Crystal	Space group	Method	Density of states within about 0.2 eV of the Fermi level [states/eV per atom]	Shear modulus (Hill average) [GPa]	Young's modulus (Hill average) [GPa]	Elastic constant C11 [GPa]	Elastic constant C12 [GPa]	Elastic constant C13 [GPa]
ordered Hf2.5Ti0.5Rh2	P4/mmm, no. 123	PBEsol	0.813	53.63	145.8	228.1	171.7	128.3